formula  system  theory  remark  imaginary wavenumber with the rest of the glass held still [cm-1]  distance from the attacked In to the leaving O [Å]  distance from the attacked In to the molecule's attacking H [Å]  distance from the molecule's attacking H to the transferred H [Å]  distance from the leaving O to the transferred H [Å]
a-In₂O₃  reaction In-O + H2 → In-H + H-O of one molecule with one In-O bond, at one 2.13 Å bond picked for a low transition state, with the attacked In bonded to 5 O, and the leaving O to 4 In at angles of 102°, 112° and 141° to the bond, at the transition state  r2SCAN+rVV10  a learned potential made the glass; other bonds change too; reducing the cations instead may be far more favourable  277  3.46  2.66  0.76  1.85